half-Heusler ZrPdSn, neutral Zr vacancy (VZr) by DFT-r2SCAN => change in net spin moment caused by a single vacancy 0.00 μB
scheelite-type YVO4 (I41/a, No. 88), neutral Y vacancy (Vac_Y) by DFT-r2SCAN => change in net spin moment caused by a single vacancy 1 μB
Sc4AgZn3 (P4/mmm), neutral Sc vacancy by DFT-r2SCAN => change in net spin moment caused by a single vacancy 0.00 μB
Bi2Ge3Te6 (R3m), neutral Ge vacancy by r2SCAN+rVV10 => change in net spin moment caused by a single vacancy 0.00 μB
YRh3B2 (P6/mmm, No. 191), neutral Y vacancy (VY) by DFT-r2SCAN => change in net spin moment caused by a single vacancy 0.00 μB
Ba4TiN4 (P-1, No. 2), neutral N vacancy (VN) by DFT-r2SCAN => change in net spin moment caused by a single vacancy 0.00 μB
Cs2GeCl6 (Fm-3m, No. 225), neutral Ge vacancy (VGe) by DFT-r2SCAN => change in net spin moment caused by a single vacancy 0.00 μB
1T-PtS2, neutral S vacancy (VS) by DFT-r2SCAN => change in net spin moment caused by a single vacancy 0.00 μB
Mg3Rh2Al (Fd-3m), neutral Mg vacancy by DFT-r2SCAN => change in net spin moment caused by a single vacancy 0.00 μB
Sc4GeS2 (Cmcm, No. 63), neutral S vacancy (VS) by DFT-r2SCAN => change in net spin moment caused by a single vacancy 0.00 μB
TiNi2Cu (Pmmn, No. 59), neutral Ni vacancy (VNi) by DFT-r2SCAN => change in net spin moment caused by a single vacancy 0.00 μB
Mn6AlSi (C2/m, No. 12), neutral Mn vacancy (VMn) by DFT-r2SCAN => change in net spin moment caused by a single vacancy 3.37 μB
CdAsP (I212121), neutral Cd vacancy by DFT-r2SCAN => change in net spin moment caused by a single vacancy 0.40 μB
La2CoIrO6 (P21/c), neutral O vacancy by DFT-r2SCAN => change in net spin moment caused by a single vacancy 0.00 μB
CuIn2AsS2 (I-4m2, No. 119), neutral Cu vacancy (VCu) by DFT-r2SCAN => change in net spin moment caused by a single vacancy 0.00 μB
Cd5Te4S (R3m, No. 160), neutral Cd vacancy (VCd) by r2SCAN+rVV10 => change in net spin moment caused by a single vacancy 0.00 μB
MgSb2Te4 (R-3m), neutral Te vacancy by r2SCAN+rVV10 => change in net spin moment caused by a single vacancy 0.00 μB
K2Pb2Te3 (Pnma), neutral Te vacancy by r2SCAN+rVV10 => change in net spin moment caused by a single vacancy 0.00 μB
Tl2Cu2Hf3Se8 (C2/m, No. 12), neutral Cu vacancy (VCu) by DFT-r2SCAN => change in net spin moment caused by a single vacancy 0.00 μB
ZrGeTe3 (R-3), neutral Ge vacancy by r2SCAN+rVV10 => change in net spin moment caused by a single vacancy 0.00 μB
Ba2W2N5 (C2/m, No. 12), neutral W vacancy (VW) by DFT-r2SCAN => change in net spin moment caused by a single vacancy 0.00 μB
spinel CoRh2O4, neutral O vacancy (VO) by DFT-r2SCAN => change in net spin moment caused by a single vacancy 0.00 μB
Cu3GaS4 (Pmn21), neutral Cu vacancy by DFT-r2SCAN => change in net spin moment caused by a single vacancy 0.00 μB
Fe4Co3Si3 (R3m, No. 160), neutral Fe vacancy (VFe) by DFT-r2SCAN => change in net spin moment caused by a single vacancy -1.96 μB
Ga2VO4 (P4122, No. 91), neutral vanadium vacancy (Vac_V) by r2SCAN+U => change in net spin moment caused by a single vacancy 1 μB
orthorhombic MgGeN2, neutral N vacancy (VN) by DFT-r2SCAN => change in net spin moment caused by a single vacancy 1 μB
CsCl-type PdBe, neutral Pd vacancy (VPd) by DFT-r2SCAN => change in net spin moment caused by a single vacancy 0.00 μB
Pd2SnAs (P21/c), neutral Sn vacancy by DFT-r2SCAN => change in net spin moment caused by a single vacancy 0.00 μB
Cu3Au4In (I4/mmm, No. 139), neutral Cu vacancy (VCu) by DFT-r2SCAN => change in net spin moment caused by a single vacancy 0.00 μB
ZnInAsSe (I212121, No. 24), neutral Se vacancy (VSe) by DFT-r2SCAN => change in net spin moment caused by a single vacancy 0.00 μB
LaAgOSe (P4/nmm, No. 129), neutral La vacancy (VLa) by DFT-r2SCAN => change in net spin moment caused by a single vacancy 0.00 μB
HgCd4Te5 (I-4m2), neutral Te vacancy by r2SCAN+rVV10 => change in net spin moment caused by a single vacancy 0.00 μB